Simulation summary

Task: estimate the DFT (PBEsol) result for Zr5CTe3 (Pnma, #62).
Answer: ρ 7.17 g/cc, signed distance to the hull of all other phases (positive above) 178 meV atom⁻¹ and DOS(EF) 0.55 per eV per atom

Q: What does DFT (r2SCAN) give for N-wollastonite (YSiO2N) (C2/c, #15)?
A: The ρ is 4.18 g/cc, the signed distance to the hull of all other phases (positive above) is 0 meV atom⁻¹ and the cohesive energy is 6.73 eV/atom.